| Formula | Space group | Case | Theory | Remark | Result | expt. |
|---|---|---|---|---|---|---|
| Li2ZrF6(10-11) surface | P-31m, No. 162 | t_film = 12.6 Å | r²SCAN | - | calculated electronic band gap 7.04 eV | - |
| AgCd2AlO4(100) surface | I-42m, No. 121 | t_film = 10.1 Å | HSE06 | - | electron affinity (EA) 5.84 eV | - |
| Ca2MgWN4 | Pmn21 | - | HSE06 | - | lattice parameter a 7.061 Å; b 6.399 Å; cell parameter along the c axis 5.451 Å; D_calc 4.643 g/cc; mean distance to the closest neighbouring atom 1.988 Å; shortest interatomic contact 1.833 Å | - |
| InSb5Te9 | Cm, No. 8 | two-dimensional structure, 1 layer thick | r2SCAN+D3(BJ) | - | calculated lowest direct bandgap 0.838 eV | - |
| NbMoCo4 | P-6m2, No. 187 | Ir(Co) defect (site 2 of 3), 1 out of 24 | PBEsol | - | spin polarization around the Fermi energy -2.76 %; total spin magnetic moment of the cell 4.203 μ_B; largest local magnetic moment (spin contribution) 0.380 μ_B | - |
| Sr3Al2SnO9 | P-3m1, No. 164 | - | r²SCAN | - | lattice parameter a 5.497 Å; cell parameter along the c axis 6.750 Å; D_calc 5.447 g/cc; mean distance to the closest neighbouring atom 2.070 Å; average distance from Sr to its 12 nearest neighbors 2.752 Å | - |
| Ta3Nb4Rh | - | (110)-oriented slab, thickness ~9 Å, V replacing the outermost Nb atoms | r²SCAN | doubtful | work function φ 4.19 eV | - |
| Mg3N2(11-20) surface | R-3c, No. 167 | t_film = 5.4 Å | LDA | - | VBM depth below vacuum 2.69 eV | - |
| Ti2MnFePt2Al2 | P-4m2, No. 115 | Ag(Fe) defect, 1 out of 4 | PBEsol+DMFT | - | largest long-lived d-shell local moment in the paramagnetic state 1.141 μ_B; maximum instantaneous local moment of a d shell 1.911 μ_B | - |
| Pd2Au8Al | P-1, No. 2 | neutral V(Au) defect (site 4 of 4), 33-atom supercell | PBEsol | - | density of states within about 0.4 eV of the Fermi energy 0.368 states/eV per atom | - |
| SrMg6La5 | C2/m, No. 12 | neutral V(Mg) defect (next to 6 La, 6 Mg and 2 Sr), 24-atom supercell | PBEsol | - | density of states within about 0.4 eV of the Fermi energy 1.111 states/eV per atom | - |
| Mn2Ga2Si | P-3m1 | - | MS-B86bl | - | net spin moment 0.88 μ_B/atom | - |
| CdSbI | P21/m | - | TASK | - | hole eff. mass (directional harmonic avg.) 0.252 mₑ | - |
| CoAu2Ga2 | P3m1 | - | PBEsol+DMFT | - | largest long-lived d-shell local moment in the paramagnetic state 0.539 μ_B; maximum instantaneous local moment of a d shell 1.480 μ_B; m*/m_band 1.642 | - |
| Sr2AlGaP4O16 | C2/m | - | r²SCAN | - | average distance from Ga to its 6 nearest neighbors 1.948 Å; average distance from Al to its 6 nearest neighbors 1.883 Å | - |
| Al2O3(010) surface | C2/c, No. 15 | t_film = 8.6 Å | HSE06 | - | electron affinity (EA) 2.96 eV | Al2O3 (phase not stated): electron affinity 1.92 eV |
| CoCuAl2 | Cmme, No. 67 | - | PBEsol | - | θ_D^el 566.5 K | - |
| CsRbOsO4 | I-4 | K substituting for Rb, 1 in 4 | r²SCAN | - | lattice parameter a 6.673 Å; cell parameter along the c axis 8.356 Å; average nearest-neighbor distance at the 4-coordinate dopant site 2.662 Å; per-atom volume change ΔV/V_0 -1.140 % | - |
| AgAuS2 | P21/c, No. 14 | neutral V(Au) defect, pure-element reservoirs, 32-atom supercell | r²SCAN | - | defect formation enthalpy ΔH_f 2.32 eV | - |
| Ba2CuO3 | Immm, No. 71 | - | MS-PBEl | doubtful: it includes the strain energy of another functional's geometry | enthalpy of formation -1.95 eV per atom | - |
| Sc2CuGa2(010) surface | C2/m, No. 12 | t_film = 6.2 Å | PBEsol | - | surface energy 1.72 J/m2 | - |
| TaTi2O6(001) surface | P42/mnm, No. 136 | t_film = 4.5 Å | r2SCAN+D3(BJ)-ATM | - | electron affinity (EA) 3.17 eV | - |
| Pb2Sn4Se5Te | P3m1, No. 156 | - | PBE0-1/3 | - | calculated widest gap in the density of states around E_F 1.337 eV; calculated HOMO-LUMO gap 1.337 eV | - |
| CaRh6As4 | P-6m2, No. 187 | neutral V(As) defect (6-fold site), pure-element reservoirs, 33-atom supercell | HSE06 | doubtful: it includes the strain energy of another functional's geometry | defect formation enthalpy ΔH_f 2.89 eV | - |